First-principles data

Within DFT (PBE), the Sb$_{\mathrm{Sn}}$ defect (next to 3 Si and 1 Sn) in ordered Sn$_{0.25}$Ge$_{0.375}$Si$_{0.375}$ [P1] (1 out of 8) (remark: doubtful) is found to have an energy of substitution of 0.4 eV.
Li$_4$MnFe$_3$As$_4$O$_{16}$ [Pm] was studied in hybrid DFT (HSE06) (remark: not the ground state; doubtful: it includes the strain energy of another functional's geometry), where its alloy formation enthalpy from the Pnma parent compounds LiMnAsO$_4$ and LiFeAsO$_4$ equals 0.451 meV/atom.
Within DFT (PBE), YSc$_4$N$_5$ [C2/m] is found to have a shortest nearest-neighbor distance of 2.206 Å.
Within DFT (PBE), Ca substituting for La in LaIn3 [Pm-3m] (1 in 8) is found to have a cell length a of 4.796 Å, a mean distance between the dopant and its 12 nearest neighbours of 3.362 Å and a relative change in volume per atom of -0.291 %.